Meep, on r2SCAN run on Rh3HgPbS2 in R-3m, gap: HSE06 finished: best focus (BF) difference between two pitches on the photomask = 7.3 nm, contrast for dense lines and spaces on the mask = 96.7 %